DFT results

crystal	space group	system	method	nearest-neighbour V–As distance, charge state 0 [Å]	off-center distance of the V dopant, charge state 0 [Å]	nearest-neighbour V–As distance, charge state -1 [Å]	off-center distance of the V dopant, charge state -1 [Å]
InAl3As4	P-43m	vanadium (V, which isn't a vacancy) on In's site, an ordered alloy	HSE	2.49	0.01	2.53	0.12